Simulation summary

Formula  Space group  System  Theory  Remark  Result
Ta4TiC5  Immm  (010) surface, 8.8 Å film  GGA-PBEsol  -  workfunction 3.63 eV
rhombohedral MgCdZn2Te4  R3m  (11-20)-oriented surface, d_slab = 11.0 Å  BEEF-vdW  doubtful: it includes the strain energy of another functional's geometry  γ_surf 0.28 J/m^2
rhombohedral Pt3Cu4  R3  -  HSE06  -  DOS near E_F (about ±0.4 eV) 0.426 states/eV per atom
orthorhombic K2NaI3  Immm  -  PET-OMat-S (machine-learned potential)  -  lowest zone-centre optic mode frequency (negative when imaginary) 11.39 cm⁻¹
tetragonal CrIr  P4/mmm  -  PBEsol+DMFT  -  maximum dynamically screened moment of a d shell in the paramagnetic state 0.531 μB; largest instantaneous d-electron local moment 2.103 μB; quasiparticle mass enhancement 1.450
orthorhombic In8P7As  Pmmm  neutral interstitial P, 32-atom cell, chemical potentials of the pure elements  GGA-PBEsol  -  E_f 0.78 eV
triclinic Ga8As3Sb5  P1  -  r²SCAN+SOC  -  DOS near E_F (about ±0.4 eV) 0.030 states/eV per atom
monoclinic ZrTiSiGe  Pm  (010)-oriented surface, d_slab = 12.9 Å  HSE06  -  workfunction 3.68 eV
rhombohedral Sn2HfSiO6  R3  ultrathin sheet, 3 ML  HSEsol  -  computed E_g 2.88 eV
trigonal SnBiSe  P3m1  In atom occupying a Bi lattice site (next to 3 Bi and 3 Se), substituted fraction x = 1/8  HSE06  -  computed energy separation between the highest filled and lowest empty states 0.000 eV
triclinic HfZr2S3Te3  P1  ultrathin sheet, 2 ML  rVV10  -  DOS near E_F (about ±0.2 eV) 0.139 states/eV per atom
tetragonal Zr2Sn  I4/mcm  (101)-oriented surface, d_slab = 4.4 Å  v2-sregTM  -  DOS near E_F (about ±0.2 eV) 1.289 states/eV per atom
orthorhombic Al4PAs3  Pmn2_1  Ti atom occupying an Al lattice site (site 3 of 4), substituted fraction x = 1/16  r²SCAN  -  lattice constant a 4.000 Å; b 15.98 Å; lattice parameter c 5.619 Å; mean dopant-site bond length (CN = 4) 2.476 Å; relative change in mean atomic volume 0.790 %
rhombohedral Sc7CoBr12  R-3  Hf atom occupying a Sc lattice site (next to 5 Br and 1 Co), 7.14% Hf doping  GGA-PBEsol  -  cell spin magnetic moment 1 μB; largest local magnetic moment (spin contribution) 0.335 μB
monoclinic Ta2Mo2C3  C2/m  (010)-oriented surface, d_slab = 6.2 Å  HSE06  -  computed E_g 0.00 eV
monoclinic TaW3S5Se3  Cm  neutral S-on-Se antisite defect (site 1 of 3), 24-site supercell  rVV10  -  DOS near E_F (about ±0.4 eV) 0.284 states/eV per atom